First-principles data

Compound; Space group; Case; Functional; Remark; Result
VNi3Te8 (vanadium nickel telluride); -; two-dimensional crystal; PBEsol; not the ground state; "DOS near EF (about ±0.2 eV) 0.680 states/eV per atom; electron spin polarization in an energy window around EF 14.34 %; maximum spin magnetic moment on a single atom 0.796 μB"
monoclinic PtCo2NiSi4 (platinum cobalt nickel silicide); Pm; -; PBE; -; DOS near EF (about ±0.2 eV) 0.304 states/eV per atom
tetragonal SrAg2As2 (strontium silver arsenide); P4/nmm; -; PBEsol; -; DOS near EF (about ±0.2 eV) 0.301 states/eV per atom
Heusler Ru2TiSn; Fm-3m; on the lattice of Ru2FeSn; PBEsol; -; "DOS near EF (about ±0.2 eV) 0.099 states/eV per atom; arithmetic mean of the Voigt and Reuss shear moduli 130.9 GPa; VRH Young's modulus 338.1 GPa; elastic tensor component C11 439.2 GPa; elastic tensor component C12 184.6 GPa; elastic tensor component C44 133.4 GPa"
MgAuZn2; Fm-3m; -; PBE; -; "DOS near EF (about ±0.2 eV) 0.190 states/eV per atom; mean magnitude of the group velocity on the Fermi surface 13.97 10⁵ m/s"
NiAs-type PtSb; -; under biaxial strain of +2% in the (0001) plane; LDA; -; "DOS near EF (about ±0.2 eV) 0.463 states/eV per atom; mean magnitude of the group velocity on the Fermi surface 7.856 10⁵ m/s"
trigonal PdIr3Si2 (palladium iridium silicide); P-3m1; external pressure of 3 GPa; LAK; -; DOS near EF (about ±0.2 eV) 0.558 states/eV per atom
Nb4AsP3; Pmm2; +2% biaxial strain in the (001) plane; PBEsol; -; "DOS near EF (about ±0.2 eV) 0.153 states/eV per atom; energy relative to the unstrained structure 14.26 meV atom⁻¹; avg. in-plane stress (+ = tension) 7.201 GPa"
rhombohedral TaV2MoO6 (tantalum vanadium molybdenum oxide); R3; under uniaxial strain of +1% in the [0001] direction; PBEsol; -; "DOS near EF (about ±0.2 eV) 0.393 states/eV per atom; electron spin polarization in an energy window around EF 74.81 %; maximum spin magnetic moment on a single atom 1.476 μB"
orthorhombic VW3 intermetallic; Cmmm; under biaxial strain of -1% in the (001) plane; r2SCAN; -; DOS near EF (about ±0.2 eV) 0.440 states/eV per atom
RuOCl2; -; two-dimensional crystal, ε_biax = -1% in plane; PBE; -; "DOS near EF (about ±0.2 eV) 0.241 states/eV per atom; energy relative to the unstrained structure 3.674 meV atom⁻¹; average in-plane stress (tensile positive) -1.700 N/m"
tetragonal YAu2Si2 (yttrium gold silicide); I4/mmm; -; PBE; -; DOS near EF (about ±0.2 eV) 0.240 states/eV per atom
rhombohedral Ti3Nb2CN4; R3m; -; PBE; -; DOS near EF (about ±0.2 eV) 0.366 states/eV per atom
IrO2; P42/mnm; -1% uniaxial strain along [001]; SCAN; -; "DOS near EF (about ±0.2 eV) 0.468 states/eV per atom; energy relative to the unstrained structure 1.650 meV atom⁻¹; uniaxial stress (+ tensile, − compressive) -5.130 GPa"
CaRuN2; R3m; -; r2SCAN+rVV10; -; "DOS near EF (about ±0.2 eV) 0.370 states/eV per atom; mean magnitude of the group velocity on the Fermi surface 3.221 10⁵ m/s"
rock-salt HfN; Fm-3m; -; SCAN; -; "DOS near EF (about ±0.2 eV) 0.294 states/eV per atom; mean magnitude of the group velocity on the Fermi surface 11.24 10⁵ m/s"